Calculated properties

| Crystal | Symmetry | Functional | Elastic tensor component C44 [GPa] | Elastic tensor component C55 [GPa] | Elastic tensor component C66 [GPa] | Elastic tensor component C14 [GPa] | Elastic tensor component C15 [GPa] | Elastic tensor component C16 [GPa] |
|---|---|---|---|---|---|---|---|---|
| PdAg4Au7 | No. 2 | r²SCAN | 28.1 | 27.6 | 35.2 | 1.1 | -12.3 | -0.6 |